First-principles data

DFT (r2SCAN) gives SrGe4O9 in C2 an average Sr-site bond length (7 nearest neighbors) of 2.601 Å.